First-principles data

WOBr2I2 in C2/m, Se_{Br}, 1 in 10 by N12 → electronic density of states near the Fermi level (within about 0.4 eV) 0.346 states/eV per atom
Pd8Zn2P in P4/mmm, Al_{Zn}, 1 in 8 by DFT-PBEsol → electronic density of states near the Fermi level (within about 0.4 eV) 0.665 states/eV per atom
TiCu2Ag2Al in Amm2 by hybrid DFT (HSE06) → electronic density of states near the Fermi level (within about 0.4 eV) 0.256 states/eV per atom
V3Cr4 in R-3, Ti_{Cr} (next to 8 Cr), 1 in 16 by DFT (r2SCAN) → electronic density of states near the Fermi level (within about 0.4 eV) 1.013 states/eV per atom
Ba3MgY3Se8 in R-3m, neutral Se interstitial, 30-atom cell by hybrid DFT (HSE06) → electronic density of states near the Fermi level (within about 0.4 eV) 0.226 states/eV per atom
PdNb2Se6 in C2/m, neutral Nb_{i}, 27-atom cell by HISS → electronic density of states near the Fermi level (within about 0.4 eV) 0.205 states/eV per atom
SrAl in Cmcm, neutral C interstitial, 32-atom cell by OFR2 → electronic density of states near the Fermi level (within about 0.4 eV) 0.669 states/eV per atom
Hf3Si2 in P4/mbm, Bi_{Si}, 1 in 12 by HSE03 → electronic density of states near the Fermi level (within about 0.4 eV) 0.520 states/eV per atom
VRh2Ga in P4/mmm, neutral Ga-on-Rh antisite, 32-atom cell by TM → electronic density of states near the Fermi level (within about 0.4 eV) 0.633 states/eV per atom
L12 TiIr3 in Pm-3m, Pt substituting for Ti, 1 in 8 by TM → electronic density of states near the Fermi level (within about 0.4 eV) 0.739 states/eV per atom
Zr3Zn4Se in I4/mcm by vdW-DF2 → electronic density of states near the Fermi level (within about 0.4 eV) 0.509 states/eV per atom
HgCrF6 in R-3, Zn substituting for Hg, 1 in 4 by DFT-PBEsol → electronic density of states near the Fermi level (within about 0.4 eV) 0.489 states/eV per atom, spin polarization near EF 100 %, total magnetic moment per cell 8 μB, maximum site-projected spin moment 1.712 μB